Calculated properties

| Crystal | Space group | Case | Functional | Result |
|---|---|---|---|---|
| Sr3Ti2SnO9 | P-3m1 | - | r²SCAN | lowest optical-branch frequency at the BZ center (negative for an imaginary mode) 65.67 cm^-1; average high-frequency dielectric constant 4.836; n<sub>∞</sub> (orientational average) 2.199; birefringence (n<sub>e</sub> − n<sub>o</sub>) -0.020 |
| HfSi<sub>3</sub>CGe<sub>3</sub> | Pmm2 | - | HSE | lowest optical-branch frequency at the BZ center (negative for an imaginary mode) 33.95 cm^-1 |
| Al<sub>3</sub>BP<sub>3</sub>As | Pmm2 | biaxial ε<sub>∥</sub> = -1%, (001) plane | GGA-PBEsol | lowest optical-branch frequency at the BZ center (negative for an imaginary mode) 81.48 cm^-1; isotropic average of the lattice thermal conductivity tensor at 300 K 31.54 W m⁻¹ K⁻¹; Tr(κ<sub>L</sub>)/3 at 300 K with zero isotopic mass variance 31.65 W m⁻¹ K⁻¹ |
| Ga<sub>4</sub>AlN<sub>5</sub> | R3m | - | r²SCAN | lowest optical-branch frequency at the BZ center (negative for an imaginary mode) 91.65 cm^-1 |
| IrCu<sub>2</sub>Al | F-43m | - | vdW-DF-C09 | lowest optical-branch frequency at the BZ center (negative for an imaginary mode) 164.7 cm^-1 |
| MnPt<sub>3</sub> | Pm-3m | cell parameters taken from MnFe<sub>3</sub> | MACE-MPA-0 (machine-learned potential) | lowest optical-branch frequency at the BZ center (negative for an imaginary mode) 209.7 cm^-1 |
| copper aluminum selenide (CuAlSe<sub>2</sub>) | P4<sub>2</sub>/m | biaxial ε<sub>∥</sub> = +2.25%, (001) plane | WC | lowest optical-branch frequency at the BZ center (negative for an imaginary mode) 41.10 cm^-1 |
| LiLa2AuO2Se2 | P-4m2 | +1.6% biaxial strain in the (001) plane | GGA-PBEsol | lowest optical-branch frequency at the BZ center (negative for an imaginary mode) 32.64 cm^-1 |
| Hf4PtAg | P4/mmm | - | MACE-MPA-0 (machine-learned potential) | lowest optical-branch frequency at the BZ center (negative for an imaginary mode) 60.79 cm^-1 |
| BaGa | R-3m | - | BEEF-vdW | lowest optical-branch frequency at the BZ center (negative for an imaginary mode) 46.02 cm^-1 |
| CrIrTe | Cmcm | - | rVV10 | lowest optical-branch frequency at the BZ center (negative for an imaginary mode) 70.92 cm^-1 |
| KAgGeCl6 | F-43m | - | HSE | lowest optical-branch frequency at the BZ center (negative for an imaginary mode) -83.49 cm^-1 |
| Ca5Te3SSe | Cm | on the lattice of Sr5Te3SSe | r²SCAN | lowest optical-branch frequency at the BZ center (negative for an imaginary mode) 48.54 cm^-1 |
| orthorhombic plumbous oxide | - | - | optB86b-vdW | lowest optical-branch frequency at the BZ center (negative for an imaginary mode) 56.59 cm^-1 |
| Hg<sub>3</sub>Zn<sub>2</sub>Te<sub>5</sub> | I-4m2 | [001] axis strained uniaxially by +2.4% | r²SCAN | lowest optical-branch frequency at the BZ center (negative for an imaginary mode) 16.15 cm^-1 |
| RbTlSn<sub>2</sub>Cl<sub>6</sub> | R3 | cell parameters taken from RbTlPb<sub>2</sub>Cl<sub>6</sub> | GGA-PBEsol | lowest optical-branch frequency at the BZ center (negative for an imaginary mode) 38.79 cm^-1 |